First-principles data

When a silicon dangling bond bonded to three N with P substituted for the silicon atom, near the interface of Si3N4 on the polar faces of Al0.25Ga0.75N (1.0 Å deep in a-Si3N4 on N-face Al0.25Ga0.75N (000-1), interface 2) is calculated with HISS (remark: one site in one model; shallow levels aren't counted; the defect moves or rebonds away from this site), the thermodynamically stable charge state for E_F at the Al0.25Ga0.75N valence band maximum is 2 e and the stable charge q at the Al0.25Ga0.75N conduction-band edge Fermi level position is -2 e. When an Al vacancy close to the SiO2/Al0.25Ga0.75N interface for the two polar orientations of Al0.25Ga0.75N (0.6 Å into the Al0.25Ga0.75N from interface 1, the metal face, (0001), of Al0.25Ga0.75N against SiO2, at a site bonded to 3 N + 1 O) is calculated with TASK (remark: one site in one model; shallow levels aren't counted; the defect moves or rebonds away from this site; includes a wider rearrangement of the stack), the thermodynamically stable charge state for E_F at the Al0.25Ga0.75N valence band maximum is 3 e and the stable charge q at the Al0.25Ga0.75N conduction-band edge Fermi level position is -3 e.